Relaxed structures from a DFT study of interstitial N near the interface of SiO2 on Si3N4

They can include metastable forms and reference structures, such as a clean host or a free molecule. Learned potentials proposed many of the starting structures, and made any amorphous part.

A periodic cell (H11N82O75Si97, charge -1), relaxed in r2SCAN:
265
Lattice="11.3 0 0 0 11.3 0 0.0291 0.0511 25.4063" pbc="T T T"
O 6.326 10.165 0.141
Si 6.898 8.645 0.234
Si 3.229 9.748 0.299
O 10.535 10.606 0.332
O 9.079 5.836 0.38
N 1.832 6.498 0.358
N 10.743 7.875 0.426
Si 9.64 2.265 0.686
O 5.028 5.946 0.771
N 4.218 8.385 0.796
N 1.695 9.28 0.88
O 11.08 2.973 0.965
Si 1.156 2.045 1.053
Si 6.154 4.818 1.06
N 3.789 11.163 1.089
N 8.305 3.104 1.285
Si 3.498 3.848 1.315
Si 5.522 10.925 1.282
Si 10.045 6.62 1.409
N 6.277 1.052 1.623
O 2.569 2.559 1.657
N 5.109 3.53 1.71
N 9.273 0.878 1.828
N 6.649 7.984 1.825
Si 10.638 11.142 1.889
N 11.243 5.522 2.014
Si 1.559 6.15 1.972
Si 7.786 1.607 2.078
N 0.691 0.903 2.216
N 2.748 4.976 2.344
N 7.129 5.299 2.42
Si 5.048 8.427 2.362
Si 1.32 9.203 2.574
Si 5.529 2.178 2.722
Si 8.051 3.908 2.794
N 5.217 10.066 2.801
Si 7.411 6.94 2.945
N 9.17 7.114 2.898
H 10.285 9.066 2.946
N 10.998 9.784 2.86
Si 3.768 11.033 2.883
N 1.493 7.557 3.086
N 7.086 2.566 3.413
Si 10.998 4.624 3.457
H 3.636 6.896 3.456
N 2.395 10.197 3.512
N 4.314 1.284 3.632
N 0.896 3.434 3.745
N 9.506 3.854 3.732
N 4.417 7.492 3.676
Si 0.719 1.704 3.833
Si 2.402 4.251 3.852
H 9.731 1.862 4.084
N 10.473 1.287 4.451
Si 9.666 6.722 4.539
N 6.834 7.383 4.581
N 2.424 5.675 4.739
N 11.169 6 4.652
Si 1.348 6.926 4.729
N 1.964 1.146 4.91
N 3.444 3.529 5.002
Si 3.53 1.866 5.111
N 8.446 5.553 5.117
Si 1.895 10.718 5.099
H 7.413 2.462 5.206
Si 5.247 7.211 5.153
Si 9.035 4.015 5.453
N 0.328 10.408 5.671
Si 10.28 0.308 5.782
Si 7.79 6.843 5.925
N 9.27 7.778 5.853
N 8.065 2.706 5.962
Si 3.309 4.991 5.971
N 4.872 5.667 6.022
N 1.846 7.702 6.219
N 3.069 10.139 6.241
N 8.914 10.681 6.276
H 10.862 4.981 6.375
H 5.546 10.673 6.419
N 5.062 8.272 6.555
N 4.173 1.532 6.691
N 10.179 4.284 6.653
Si 3.351 8.519 6.803
Si 9.291 9.083 6.9
Si 4.276 11.128 6.975
N 10.733 0.849 7.314
N 2.27 5.166 7.378
Si 5.795 5.266 7.435
N 7.007 6.549 7.401
Si 0.357 10.636 7.379
Si 7.465 2.48 7.553
N 6.06 3.536 7.65
Si 1.815 6.792 7.748
N 7.692 9.156 7.749
Si 7.978 10.893 7.759
N 6.792 0.865 7.92
Si 6.325 8.13 7.861
N 10.756 9.286 7.955
Si 4.667 2.548 8.098
N 1.625 0.202 8.157
Si 10.246 3.784 8.249
N 0.579 3.148 8.281
N 3.159 7.683 8.328
Si 0.52 1.485 8.427
N 8.92 2.705 8.514
Si 1.946 4.059 8.64
N 4.207 10.838 8.7
N 4.9 5.534 8.847
N 3.257 3.086 8.89
N 0.57 6.95 8.947
Si 5.654 0.366 9.243
N 8.87 11.162 9.202
Si 0.229 8.607 9.313
Si 4.286 7.003 9.448
N 5.606 8.135 9.466
Si 2.586 10.96 9.451
Si 9.386 1.462 9.616
N 10.204 4.855 9.587
H 5.254 4.966 9.609
N 5.088 1.856 9.716
N 1.684 9.541 9.88
N 11.072 1.267 9.987
H 9.346 4.845 10.119
N 1.684 4.823 10.171
Si 0.225 5.738 10.213
N 6.454 10.634 10.291
Si 3.553 2.289 10.431
N 2.4 0.985 10.678
Si 8.033 11.166 10.691
Si 5.838 9.133 10.849
N 10.886 8.689 10.898
N 8.407 1.571 11
N 3.84 6.478 11.031
H 8.774 7.062 11.035
Si 0.617 0.852 11.403
Si 2.899 5.012 11.365
Si 1.162 9.207 11.483
N 3.645 3.469 11.72
N 11.135 6.252 11.842
Si 9.946 7.548 11.776
O 7.009 8.732 11.931
N 4.428 9.169 11.898
N 8.663 10.742 12.249
Si 3.752 7.62 12.322
N 0.93 10.671 12.296
N 2.017 7.994 12.4
Si 9.031 1.155 12.523
N 10.736 1.571 12.616
O 2.192 5.406 12.786
O 5.604 4.711 12.925
Si 1.116 6.611 12.951
Si 7.384 9.93 13.018
N 6.038 11.058 13.024
Si 4.503 3.534 13.271
N 9.589 8.169 13.327
Si 4.567 10.231 13.32
H 10.164 8.981 13.534
O 3.233 11.14 13.53
O 5.352 2.226 13.638
O 7.98 1.612 13.699
N 4.662 7.024 13.728
Si 1.679 10.746 13.832
Si 6.016 5.935 13.911
O 7.461 6.734 13.877
Si 6.446 1.114 13.995
Si 0.06 1.87 14.161
O 1.142 3.065 14.153
O 0.772 6.888 14.52
Si 8.382 7.945 14.525
O 3.546 3.783 14.601
O 0.871 0.553 14.652
O 1.519 9.4 14.67
N 7.511 9.425 14.653
N 4.793 9.503 14.877
O 10.187 2.158 15.206
Si 4.496 7.871 15.239
O 6.238 5.107 15.303
Si 2.18 3.325 15.39
O 6.31 0.478 15.492
Si 1.519 8.001 15.472
Si 6.212 10.134 15.679
O 3.023 7.512 15.761
O 9.088 7.796 15.967
O 2.373 1.938 16.232
O 5.626 7.32 16.28
O 1.409 4.368 16.405
Si 6.336 5.914 16.707
Si 10.088 1.972 16.816
O 10.48 5.839 16.811
O 0.9 8.285 16.924
O 8.631 1.38 17.102
Si 9.282 6.826 17.242
O 6.059 9.796 17.233
O 11.311 1.043 17.304
O 7.819 6.106 17.348
O 1.952 10.709 17.32
Si 1.623 0.999 17.369
Si 0.102 4.642 17.371
O 10.374 3.405 17.486
O 5.494 5.045 17.73
Si 1.441 9.351 18.071
O 4.547 2.788 18.37
O 4.081 8.975 18.406
Si 7.729 1.449 18.468
O 7.147 2.986 18.518
O 9.694 7.553 18.641
O 6.599 0.374 18.657
Si 5.769 3.795 18.71
Si 5.372 10.334 18.676
O 2.16 1.654 18.753
O 0.557 5.02 18.857
O 0.032 9.623 18.87
O 4.197 0.145 18.972
N 2.748 8.748 19.059
Si 3.731 1.649 19.187
O 8.912 1.296 19.585
Si 10.056 8.864 19.55
O 8.631 9.617 19.748
O 6.005 9.672 20.057
O 5.815 4.526 20.159
O 4.051 6.563 20.239
Si 0.825 5.122 20.436
Si 2.799 7.592 20.378
O 1.449 6.639 20.626
O 3.891 2.167 20.709
O 1.941 4.004 20.773
Si 7.406 9.842 20.825
Si 5.007 5.571 21.091
O 10.58 8.717 21.096
Si 8.977 0.969 21.153
O 10.759 4.705 21.299
Si 3.19 3.337 21.548
O 7.691 11.312 21.52
O 10.272 0.075 21.577
O 9.063 2.463 21.82
O 3.021 8.435 21.772
O 4.133 4.566 22.028
O 6 6.455 21.989
O 7.414 8.716 22.024
Si 10.859 9.965 22.117
O 1.154 10.23 22.32
Si 10.092 3.61 22.354
O 2.69 2.551 22.848
O 11.31 2.728 22.934
Si 6.931 7.425 22.873
Si 2.235 9.197 22.939
O 8.222 6.558 23.352
O 10.175 9.504 23.51
O 9.322 4.302 23.621
Si 1.401 2.992 23.668
O 1.44 4.674 23.769
O 1.313 8.145 23.785
O 3.703 6.57 23.995
O 3.226 9.857 24.064
Si 8.393 5.357 24.427
N 6.159 7.806 24.374
Si 2.562 5.538 24.577
H 9.568 1.834 24.717
O 1.467 1.92 24.892
O 6.961 4.788 25.004
Si 4.745 7.19 25.105
Si 9.991 9.288 25.086
O 3.372 4.264 25.178
Si 1.099 8.004 25.375
O 8.476 8.911 25.382

A periodic cell (H11N82O75Si97, net moment 1 μB), relaxed in r2SCAN:
265
Lattice="11.3 0 0 0 11.3 0 0.0291 0.0511 25.4063" pbc="T T T"
O 6.311 10.127 0.134
Si 6.891 8.611 0.239
N 1.804 6.425 0.321
Si 3.226 9.71 0.3
O 10.525 10.563 0.288
O 9.034 5.845 0.423
N 10.73 7.838 0.407
Si 9.646 2.237 0.673
O 5.004 5.905 0.794
N 4.198 8.341 0.802
O 11.103 2.927 0.919
N 1.687 9.237 0.863
Si 1.171 1.993 1.069
Si 6.144 4.79 1.084
N 3.785 11.128 1.084
N 8.319 3.083 1.284
Si 3.501 3.803 1.336
Si 5.519 10.897 1.279
Si 10.037 6.609 1.427
N 6.28 1.022 1.616
O 2.571 2.519 1.694
N 5.112 3.496 1.731
N 9.274 0.843 1.799
N 6.649 7.954 1.826
Si 10.631 11.101 1.856
N 11.23 5.496 2.011
Si 1.551 6.11 1.954
Si 7.792 1.578 2.065
N 0.681 0.861 2.218
N 2.74 4.946 2.336
N 7.122 5.272 2.437
Si 5.044 8.397 2.364
Si 1.315 9.173 2.561
Si 5.538 2.139 2.73
Si 8.052 3.88 2.794
N 10.989 9.748 2.833
N 5.215 10.036 2.795
N 9.168 7.107 2.908
H 10.277 9.031 2.927
Si 3.767 11.002 2.883
Si 7.411 6.917 2.957
N 1.494 7.526 3.061
N 7.1 2.528 3.408
Si 10.992 4.612 3.463
H 3.643 6.859 3.46
N 2.389 10.168 3.505
N 4.321 1.25 3.637
N 0.885 3.416 3.743
N 9.5 3.847 3.736
N 4.415 7.47 3.679
Si 0.707 1.684 3.827
Si 2.393 4.23 3.85
H 9.723 1.87 4.082
N 10.457 1.277 4.435
Si 9.668 6.721 4.549
N 11.171 5.995 4.649
N 6.833 7.378 4.584
N 2.423 5.66 4.728
Si 1.354 6.914 4.715
N 1.962 1.133 4.896
N 3.443 3.516 4.995
Si 3.529 1.853 5.104
N 8.447 5.555 5.123
Si 1.892 10.706 5.088
H 7.413 2.453 5.198
Si 5.248 7.205 5.156
Si 9.03 4.014 5.452
N 0.322 10.407 5.659
Si 10.272 0.307 5.768
Si 7.79 6.844 5.931
N 9.271 7.779 5.86
N 8.059 2.707 5.956
Si 3.312 4.984 5.962
N 4.87 5.665 6.025
N 1.856 7.702 6.199
N 3.072 10.143 6.234
N 8.909 10.683 6.27
H 10.873 4.973 6.35
H 5.55 10.673 6.421
N 10.188 4.281 6.637
N 5.066 8.274 6.552
N 4.175 1.533 6.687
Si 3.355 8.523 6.791
Si 9.292 9.089 6.899
Si 4.279 11.131 6.971
N 10.734 0.861 7.294
N 2.275 5.178 7.369
Si 5.79 5.277 7.442
N 7.005 6.557 7.408
Si 0.359 10.649 7.365
Si 7.462 2.493 7.546
N 6.059 3.549 7.651
Si 1.82 6.802 7.734
Si 7.975 10.902 7.749
N 7.694 9.166 7.753
N 6.791 0.876 7.918
Si 6.326 8.141 7.859
N 10.76 9.302 7.948
N 1.629 0.22 8.14
Si 4.67 2.557 8.086
Si 10.25 3.799 8.234
N 0.585 3.166 8.27
N 3.159 7.698 8.322
Si 0.523 1.503 8.397
N 8.921 2.724 8.497
Si 1.952 4.074 8.628
N 4.211 10.852 8.7
N 3.264 3.104 8.878
N 4.898 5.554 8.859
N 0.575 6.969 8.937
Si 5.657 0.383 9.239
N 8.873 11.178 9.189
Si 0.237 8.626 9.3
Si 4.287 7.029 9.447
Si 2.59 10.986 9.435
N 5.607 8.16 9.47
Si 9.391 1.481 9.587
N 10.21 4.867 9.574
H 5.265 4.994 9.621
N 5.093 1.873 9.713
N 1.689 9.567 9.873
N 11.073 1.287 9.957
H 9.346 4.87 10.095
N 1.693 4.844 10.16
Si 0.229 5.755 10.193
N 6.459 10.661 10.301
Si 3.564 2.319 10.418
N 2.403 1.021 10.666
Si 8.043 11.195 10.676
Si 5.846 9.157 10.849
N 10.886 8.719 10.885
N 8.414 1.601 10.975
N 3.846 6.52 11.042
H 8.773 7.085 11.003
Si 2.905 5.049 11.35
Si 0.631 0.9 11.362
Si 1.153 9.25 11.47
N 3.669 3.512 11.706
Si 9.945 7.57 11.745
N 11.134 6.277 11.82
O 7.02 8.766 11.939
N 4.445 9.203 11.921
N 8.685 10.787 12.24
Si 3.739 7.666 12.327
N 0.921 10.724 12.27
N 2.009 8.04 12.396
Si 9.052 1.206 12.491
N 10.755 1.644 12.577
O 2.194 5.445 12.77
O 5.626 4.777 12.943
Si 1.114 6.644 12.92
Si 7.407 9.977 13.002
N 6.056 11.103 13.038
Si 4.526 3.592 13.247
N 9.583 8.189 13.299
Si 4.583 10.277 13.327
H 10.152 9.008 13.493
O 3.242 11.176 13.528
O 5.368 2.284 13.639
O 8.006 1.673 13.673
N 4.622 7.08 13.776
Si 1.672 10.822 13.792
O 7.432 6.774 13.936
Si 6.475 1.179 13.973
Si 5.979 5.995 13.951
Si 0.086 1.975 14.106
O 1.156 3.179 14.146
O 0.778 6.92 14.495
Si 8.395 7.982 14.511
O 0.901 0.661 14.615
O 3.575 3.885 14.573
O 1.462 9.48 14.626
N 7.546 9.476 14.643
N 4.821 9.577 14.915
O 10.206 2.284 15.148
Si 4.463 7.95 15.27
Si 2.22 3.426 15.358
O 6.132 5.198 15.373
Si 1.463 8.082 15.419
O 6.37 0.553 15.486
Si 6.273 10.209 15.638
O 2.971 7.684 15.813
O 9.127 7.844 15.94
O 2.486 2.016 16.151
O 1.463 4.418 16.445
O 5.554 7.421 16.379
Si 10.174 2.143 16.75
Si 6.308 6.014 16.759
O 0.689 8.394 16.799
O 10.576 5.961 16.88
O 8.768 1.498 17.146
Si 9.302 6.885 17.221
O 6.206 9.945 17.247
O 1.831 10.774 17.216
Si 1.703 1.102 17.261
O 0.112 1.267 17.253
O 7.835 6.171 17.296
Si 0.173 4.74 17.424
O 10.371 3.56 17.462
O 5.543 5.178 17.88
Si 0.945 9.582 17.864
O 4.744 2.792 18.381
Si 7.994 1.745 18.534
O 7.349 3.231 18.51
O 10.803 9.974 18.501
O 4.363 0.137 18.632
O 9.638 7.619 18.633
Si 5.829 10.755 18.607
O 6.819 0.699 18.726
O 2.311 1.646 18.656
Si 5.887 3.876 18.762
O 0.615 5.009 18.947
Si 3.869 1.619 19.076
N 2.509 7.879 19.057
O 1.721 8.998 19.213
Si 9.907 8.992 19.455
O 9.042 1.453 19.722
O 8.465 9.621 19.771
O 5.963 9.869 19.968
O 5.903 4.403 20.283
Si 0.811 4.854 20.544
O 4.002 6.263 20.471
O 3.966 1.95 20.654
O 1.96 3.728 20.742
Si 2.703 7.196 20.665
O 10.633 8.852 20.908
Si 7.306 9.837 20.887
O 1.407 6.284 21.069
Si 8.953 0.966 21.264
O 10.716 4.436 21.312
Si 5.029 5.32 21.279
Si 3.202 3.06 21.542
O 10.254 0.082 21.637
O 7.653 11.298 21.555
O 2.969 8.353 21.777
O 8.94 2.386 22.049
O 7.217 8.644 21.987
O 4.168 4.233 22.122
O 5.984 6.267 22.139
Si 10.876 9.96 22.09
O 1.165 10.214 22.322
Si 10.054 3.489 22.488
O 2.62 2.261 22.791
Si 6.885 7.345 22.924
O 11.268 2.594 23.048
Si 2.221 9.162 22.953
O 8.23 6.55 23.373
O 10.17 9.411 23.443
Si 1.418 2.832 23.678
O 9.353 4.303 23.707
O 1.505 4.517 23.718
O 1.291 8.115 23.778
O 3.698 6.486 23.989
O 3.235 9.807 24.055
N 6.129 7.759 24.401
Si 8.383 5.351 24.47
Si 2.559 5.44 24.566
H 9.537 1.802 24.712
O 1.533 1.808 24.929
O 6.945 4.774 25.018
Si 9.983 9.241 25.043
Si 4.714 7.137 25.125
O 3.382 4.19 25.191
O 8.457 8.883 25.319
Si 1.09 7.954 25.367

A periodic cell (H11N82O75Si97, net moment 1 μB), relaxed in r2SCAN:
265
Lattice="11.3 0 0 0 11.3 0 0.0291 0.0511 25.4063" pbc="T T T"
O 6.304 10.148 0.14
Si 6.875 8.629 0.244
N 1.797 6.464 0.338
Si 3.216 9.734 0.313
O 10.511 10.59 0.321
O 9.015 5.882 0.383
N 10.721 7.863 0.426
Si 9.632 2.254 0.684
O 4.996 5.927 0.788
N 4.19 8.367 0.811
O 11.085 2.948 0.935
N 1.676 9.266 0.876
Si 1.154 2.016 1.061
Si 6.129 4.806 1.081
N 3.776 11.15 1.093
N 8.303 3.1 1.286
Si 3.483 3.827 1.326
Si 5.51 10.916 1.285
Si 10.018 6.617 1.417
N 6.267 1.044 1.619
O 2.56 2.537 1.675
N 5.093 3.517 1.725
N 9.262 0.868 1.822
N 6.633 7.969 1.829
Si 10.621 11.127 1.884
N 11.213 5.507 2.004
Si 1.534 6.13 1.963
Si 7.777 1.599 2.075
N 0.677 0.883 2.22
N 2.724 4.963 2.338
N 7.112 5.288 2.43
Si 5.033 8.416 2.373
Si 1.305 9.191 2.575
Si 5.521 2.162 2.729
Si 8.04 3.898 2.798
N 5.208 10.056 2.803
N 9.155 7.112 2.904
H 10.269 9.053 2.949
N 10.982 9.769 2.854
Si 3.758 11.021 2.889
Si 7.399 6.93 2.955
N 1.48 7.542 3.073
N 7.08 2.552 3.413
Si 10.984 4.616 3.456
H 3.628 6.882 3.467
N 2.384 10.182 3.512
N 4.308 1.268 3.637
N 0.881 3.425 3.744
N 9.493 3.848 3.734
N 4.406 7.485 3.687
Si 0.707 1.695 3.834
Si 2.387 4.242 3.852
H 9.72 1.862 4.088
N 10.46 1.279 4.446
Si 9.66 6.719 4.543
N 11.164 5.996 4.645
N 6.827 7.381 4.585
N 2.419 5.669 4.734
Si 1.345 6.919 4.724
N 1.957 1.14 4.907
N 3.437 3.523 4.997
Si 3.524 1.86 5.111
N 8.44 5.551 5.12
Si 1.89 10.712 5.098
H 7.409 2.455 5.205
Si 5.243 7.208 5.16
Si 9.028 4.013 5.453
N 0.323 10.404 5.668
Si 10.276 0.305 5.778
Si 7.786 6.842 5.929
N 9.268 7.776 5.856
N 8.062 2.703 5.96
Si 3.309 4.987 5.965
N 4.869 5.664 6.025
N 1.849 7.701 6.212
N 3.072 10.141 6.237
N 8.912 10.678 6.274
H 10.866 4.975 6.359
H 5.552 10.674 6.413
N 10.183 4.281 6.643
N 5.063 8.273 6.558
N 4.174 1.531 6.689
Si 3.352 8.521 6.798
Si 9.291 9.082 6.9
Si 4.282 11.127 6.97
N 10.735 0.852 7.307
N 2.275 5.169 7.374
Si 5.792 5.269 7.439
N 7.005 6.551 7.407
Si 0.358 10.639 7.375
Si 7.466 2.484 7.551
N 6.062 3.541 7.652
Si 1.821 6.793 7.742
N 7.694 9.159 7.754
Si 7.979 10.895 7.754
N 6.794 0.867 7.921
Si 6.326 8.134 7.861
N 10.757 9.289 7.953
N 1.63 0.206 8.148
Si 4.672 2.549 8.092
Si 10.251 3.789 8.239
N 0.586 3.155 8.273
N 3.16 7.688 8.327
Si 0.528 1.492 8.409
N 8.924 2.712 8.506
Si 1.954 4.062 8.634
N 4.215 10.841 8.698
N 3.265 3.09 8.886
N 4.9 5.541 8.855
N 0.575 6.953 8.943
Si 5.661 0.37 9.241
N 8.876 11.168 9.195
Si 0.234 8.609 9.305
Si 4.29 7.015 9.447
Si 2.594 10.966 9.439
N 5.61 8.146 9.471
Si 9.398 1.468 9.598
N 10.211 4.856 9.581
H 5.267 4.981 9.617
N 5.097 1.86 9.715
N 1.69 9.548 9.874
N 11.082 1.273 9.972
H 9.354 4.841 10.114
N 1.696 4.829 10.167
Si 0.233 5.739 10.2
N 6.464 10.647 10.302
Si 3.566 2.299 10.423
N 2.411 0.996 10.673
Si 8.048 11.179 10.683
N 10.891 8.695 10.893
Si 5.854 9.142 10.85
N 8.426 1.583 10.99
N 3.85 6.498 11.039
H 8.777 7.063 11.034
Si 0.642 0.871 11.376
Si 2.913 5.026 11.355
Si 1.162 9.22 11.472
N 3.67 3.486 11.714
N 11.143 6.255 11.83
Si 9.954 7.55 11.765
O 7.026 8.745 11.939
N 4.449 9.188 11.914
N 8.694 10.759 12.242
Si 3.753 7.646 12.322
N 0.934 10.689 12.28
N 2.02 8.014 12.402
Si 9.068 1.175 12.503
N 10.77 1.608 12.597
O 2.21 5.417 12.781
O 5.622 4.751 12.935
Si 1.127 6.614 12.925
Si 7.419 9.947 13.009
N 6.071 11.076 13.039
Si 4.533 3.557 13.254
N 9.602 8.174 13.321
Si 4.592 10.258 13.322
H 10.171 8.994 13.512
O 3.249 11.152 13.53
O 5.399 2.257 13.612
O 8.031 1.638 13.692
N 4.654 7.064 13.753
Si 1.686 10.771 13.804
Si 6.006 5.974 13.927
O 7.459 6.756 13.916
Si 6.494 1.152 13.973
Si 0.108 1.917 14.128
O 1.198 3.102 14.156
O 0.784 6.884 14.499
Si 8.408 7.959 14.528
O 0.899 0.59 14.633
O 3.6 3.793 14.606
O 1.497 9.437 14.661
N 7.552 9.451 14.655
N 4.824 9.556 14.906
O 10.256 2.242 15.194
O 6.175 5.173 15.342
Si 4.492 7.925 15.251
Si 2.241 3.334 15.391
Si 1.499 8.023 15.424
O 6.37 0.534 15.485
Si 6.267 10.191 15.643
O 3.009 7.599 15.784
O 9.122 7.801 15.969
O 2.434 1.922 16.214
O 5.606 7.41 16.339
O 1.499 4.383 16.436
Si 6.317 5.99 16.73
Si 10.22 2.036 16.79
O 10.509 5.829 16.832
O 0.78 8.274 16.844
O 8.743 1.537 17.138
Si 9.3 6.817 17.235
O 6.167 9.947 17.25
O 0.081 1.03 17.261
Si 1.688 0.958 17.332
O 7.822 6.13 17.33
Si 0.197 4.686 17.401
O 1.941 10.637 17.382
O 10.529 3.41 17.549
O 5.487 5.152 17.795
Si 1.216 9.323 18.013
O 4.694 2.796 18.368
Si 7.968 1.764 18.53
O 3.564 8.595 18.542
O 7.293 3.238 18.565
Si 5.817 10.748 18.622
O 4.368 0.159 18.747
O 6.823 0.687 18.706
O 2.267 1.6 18.707
Si 5.822 3.899 18.744
O 9.678 7.526 18.659
O 11.132 9.708 18.758
O 0.615 5.096 18.897
Si 3.833 1.643 19.116
N 2.36 8.435 19.079
Si 9.994 8.854 19.549
O 9.056 1.47 19.685
O 8.578 9.591 19.775
O 6.039 9.84 19.951
O 5.781 4.548 20.217
O 3.86 6.446 20.31
Si 0.759 4.971 20.5
Si 2.58 7.408 20.544
O 3.93 2.084 20.666
O 1.894 3.845 20.74
O 1.304 6.462 20.926
Si 7.381 9.842 20.86
O 10.622 8.74 21.053
Si 8.981 0.984 21.227
Si 4.899 5.523 21.155
O 10.677 4.537 21.285
Si 3.158 3.208 21.528
O 7.682 11.321 21.505
O 10.26 0.064 21.597
O 2.928 8.432 21.758
O 8.966 2.409 22.005
O 4.066 4.45 22.049
O 5.855 6.47 22.018
O 7.287 8.697 22.007
Si 10.855 9.959 22.131
O 1.14 10.252 22.348
Si 10.046 3.544 22.45
O 2.639 2.404 22.803
Si 6.843 7.397 22.89
O 11.277 2.663 22.995
Si 2.203 9.204 22.971
O 8.14 6.512 23.309
O 10.143 9.468 23.493
Si 1.401 2.912 23.676
O 9.331 4.319 23.687
O 1.46 4.597 23.735
O 1.278 8.146 23.79
O 3.678 6.539 23.997
O 3.226 9.836 24.068
Si 8.347 5.36 24.445
N 6.117 7.788 24.393
Si 2.542 5.492 24.573
H 9.537 1.818 24.72
O 1.497 1.862 24.909
O 6.924 4.774 25.015
Si 4.705 7.168 25.127
Si 9.967 9.27 25.083
O 3.359 4.229 25.183
O 8.446 8.89 25.347
Si 1.077 7.986 25.382
